DFT results

[optB88-vdW//rev-vdW-DF2] elementary step *MoOI2 → *MoOI + *I on tetragonal-phase MoSi2(110) with mixed Mo/Si termination (remark: this method puts whole depositions too far uphill): reaction energy (each species adsorbed separately) = 0.36 eV
[RPBE//r²SCAN+rVV10] α-Al2O3(0001), hydroxylated, 15.3 bridging OH groups/nm², reaction O-H* + O-BCl2* → (O)2BCl* + HCl (later ligand exchange; following O-H* + BCl3 → O-BCl2* + HCl; the grafted B is bonded to one O of the surface), slab model with a 1.37 nm² lateral cell (remark: not checked against measurements): reaction energy (to the separated products, at the best site found) = -0.52 eV